compound, symmetry, system, method, remark, result
vacancy-ordered double perovskite Rb2WCl6, Fm-3m, -, PBEsol, -, electronic DOS in a window of about ±0.2 eV centered on the Fermi energy 1.148 states/eV per atom
Co4Cu, Cm, -1% uniaxial strain along [100], PBEsol, -, electronic DOS in a window of about ±0.2 eV centered on the Fermi energy 0.987 states/eV per atom; spin polarisation near the Fermi level -65.96 %; maximum atom-resolved spin moment 1.557 Bohr magnetons; energy relative to the unstrained structure 0.838 meV atom⁻¹; uniaxial stress (tension positive) -2.569 GPa
ZrSi₃C₄, Pm, at 3 GPa, GFN1-xTB (tight binding), doubtful: it relaxed to a cell whose proportions differ from the given one's by over 8%, electronic DOS in a window of about ±0.2 eV centered on the Fermi energy 0.421 states/eV per atom
IrPtGeSi, Pm, (010) in-plane biaxial strain of -0.5%, PBE, -, electronic DOS in a window of about ±0.2 eV centered on the Fermi energy 0.155 states/eV per atom; energy relative to the unstrained structure 0.742 meV atom⁻¹; avg. in-plane stress (+ = tension) -1.479 GPa
barium aluminum silicide BaAlSi, P6̄m2, -, PBEsol, -, electronic DOS in a window of about ±0.2 eV centered on the Fermi energy 0.569 states/eV per atom; mean Fermi speed 4.271 10⁵ m/s
tantalum cobalt nickel silicide TaCoNiSi₂, I4̄m2, lattice fixed to that of HfCoNiSi₂, LDA, -, electronic DOS in a window of about ±0.2 eV centered on the Fermi energy 0.774 states/eV per atom; spin polarisation near the Fermi level -4.59 %; maximum atom-resolved spin moment 0.347 Bohr magnetons
tantalum vanadium oxide TaVO₄, Cmmm, at 5 GPa, PBEsol, doubtful, electronic DOS in a window of about ±0.2 eV centered on the Fermi energy 0.553 states/eV per atom
GaBNAs, P3m1, -, r²SCAN+rVV10, -, electronic DOS in a window of about ±0.2 eV centered on the Fermi energy 0.206 states/eV per atom; mean Fermi speed 10.41 10⁵ m/s
iridium silicide Ir₂Si, P6₃/mmc, lattice fixed to that of Pt₂Si, PBE, -, electronic DOS in a window of about ±0.2 eV centered on the Fermi energy 0.909 states/eV per atom
copper zinc fluoride CuZnF₃, Cmcm, at 16 GPa, revPBE+D3(BJ), doubtful, electronic DOS in a window of about ±0.2 eV centered on the Fermi energy 0.179 states/eV per atom
ordered Ti₀.₅Hf₀.₅, Pmm2, +2% [100] uniaxial strain, PBEsol, -, electronic DOS in a window of about ±0.2 eV centered on the Fermi energy 0.939 states/eV per atom; energy relative to the unstrained structure 4.712 meV atom⁻¹; uniaxial stress (tension positive) 4.072 GPa
ordered Ge₀.₂₅Sn₀.₇₅O, Pmm2, at 4.5 GPa, PBEsol+D3, -, electronic DOS in a window of about ±0.2 eV centered on the Fermi energy 0.069 states/eV per atom